Within ωB97M-V//ωB97X-D3(BJ), the gas-phase dissociation TiF2(OH) → TiF2 + OH (remark: not checked against measurements) is found to have a bond cleavage energy at 0 K of 5.13 eV.
Within transition-state theory on ωB97M-V//r²SCAN+rVV10, the reaction SiCl2(g) + Cl* → SiCl3* (insertion in a surface bond) at a surface Si atom on Cl-terminated Si(001)-(2×1) with one subsurface Ge atom directly below the reaction site (cell cross-section 2.36 nm² parallel to the surface) (remark: not checked against measurements) is found to have a log10 of the rate in s⁻¹ per unoccupied site for gas-phase reactant at 1 Torr crossing the barrier at 400 °C of -1.1, a log10 of the rate in s⁻¹ per unoccupied site for gas-phase reactant at 1 Torr crossing the barrier at 600 °C of -0.5, a log10 of the rate in s⁻¹ per unoccupied site for gas-phase reactant at 1 Torr crossing the barrier at 800 °C of -0.1, a log10 of the rate in s⁻¹ per unoccupied site for gas-phase reactant at 1 Torr crossing the barrier at 1000 °C of 0.2, a log10 k (s⁻¹) for barrier crossing from the adsorbed state, 400 °C of 7.6 and a log10 k (s⁻¹) for barrier crossing from the adsorbed state, 600 °C of 8.4.